According to HSE06 hybrid DFT, the (100) face of Cs₂CuMnCl₆ [No. 139] (d_slab = 10.8 Å) has an ionisation energy of 5.86 eV.
At the r2SCAN meta-GGA level, hafnium incorporated on the lanthanum sublattice in LaY₃O₆ [No. 146] (1/4 substitution) shows a substitution energy E_sub of 2.08 eV.
At the DFT-LDA level, Mo8Cr4S8AsSe15 [P3m1] (remark: doubtful) shows a highest spin magnetic moment among all atomic sites of 0.106 Bohr magnetons.
At the r2SCAN meta-GGA level, the (100) face of Pb₂SSe [No. 31] (d_slab = 8.6 Å) shows a ⟨d_NN⟩ of 2.798 Å, a height difference between the highest and lowest nuclei in the film of 6.507 Å and a minimum interatomic distance of 2.751 Å.
According to HSE06 hybrid DFT, neutral antisite tin on the zinc sublattice in CsKZnSn [No. 11] (32-atom supercell, elemental reference states) has an E_f of 0.49 eV.
At the HSE06 hybrid DFT level, a neutral manganese vacancy defect in MnAgAl₂ [No. 123] (supercell of 32 atoms) shows a DOS within ~0.4 eV of E_F of 0.255 states/eV per atom, a spin polarization near E_F of -6.33 %, a total spin moment m_s of the cell of 22.27 Bohr magnetons and a highest spin magnetic moment among all atomic sites of 3.639 Bohr magnetons.
At the GGA-PBEsol level, a neutral magnesium vacancy defect (4-fold site) in SrMg₂Sn₂ [No. 129] (30-atom supercell, elemental reference states) shows an E_f of 1.60 eV.
At the r2SCAN meta-GGA level, the (001) surface of MgB2C2 [Pnnm] (9.7 Å film) shows a theoretical band gap E_g of 1.68 eV.
At the r2SCAN meta-GGA level, chlorine incorporated on the oxygen sublattice (site 1 of 2) in Cu₄O₃ [No. 141] (1/12 substitution) shows a substitution energy E_sub of 2.60 eV.
At the TM level, BaSrNi₂O₆ [No. 187] shows a V/N of 12.5 Å3/atom.
At the GGA-PBEsol level, the (110) face of TiTa₂Nb₂ [No. 12] (d_slab = 13.0 Å) shows a surface formation energy of 2.62 J/m2.
At the r2SCAN+rVV10 level, selenium incorporated on the tellurium sublattice in PdTe [No. 166] (1/14 substitution) shows a DOS within ~0.4 eV of E_F of 0.491 states/eV per atom.
According to r2SCAN+D3(BJ)-ATM, the (010) face of double perovskite Ca₂ScSbO₆ (d_slab = 11.3 Å) has a surface formation energy of 1.69 J/m2.
According to r2SCAN+D3(BJ), a 2D slab of NiO₂ [No. 166] (1-layer slab) has a cleavage energy of 0.34 J/m2.
At the GGA-PBEsol level, carbon incorporated on the nitrogen sublattice (site 1 of 8) in TiMo₃N₄ [No. 156] (12.5% C doping) shows a DOS within ~0.4 eV of E_F of 0.393 states/eV per atom.
According to PBEsol+SOC, nitrogen incorporated on the carbon sublattice (site 3 of 8) in Ta₃Si₅C₈ [No. 156] (12.5% N doping) has a DOS within ~0.4 eV of E_F of 0.335 states/eV per atom.
At the WC level, the (001) face of TmSb [No. 225] (d_slab = 12.2 Å) (remark: doubtful: it includes the strain energy of another functional's geometry) shows a surface formation energy of 0.60 J/m2.
According to r2SCAN meta-GGA, the (110) face of Zr₄CoAg [No. 123] (d_slab = 9.0 Å) (remark: doubtful) has an electron work function of 3.77 eV.
At the SevenNet-0 (machine-learned potential) level, Y3RhAl3Sn2 [P-62m] shows a B_0 of 70 GPa.
According to GGA-PBEsol, the (100) surface of ScHf2Zn9 [C2/m] (8.4 Å film) has a DOS within ~0.2 eV of E_F of 0.622 states/eV per atom.
According to HSE06 hybrid DFT, the (010) face of Pt₅Ni [No. 65] (d_slab = 17.4 Å) has a DOS within ~0.2 eV of E_F of 0.583 states/eV per atom, a spin polarization near E_F of 1.36 % and a highest spin magnetic moment among all atomic sites of 1.533 Bohr magnetons.
At the GGA-PBEsol level, Zr₃Pd₅ [No. 123] shows a DOS within ~0.4 eV of E_F of 0.598 states/eV per atom.
At the vdW-DF2 level, a neutral sulfur vacancy defect (site 2 of 3) in Pb₃Cd₂S₅ [No. 12] (supercell of 30 atoms) shows a theoretical largest energy gap near the Fermi level of 0.480 eV and a theoretical E_gap (HOMO-LUMO) of 0.313 eV.
According to TASK, a neutral nickel interstitial in Co₅NiSe₈ [No. 119] (supercell of 28 atoms) has a DOS within ~0.4 eV of E_F of 0.548 states/eV per atom.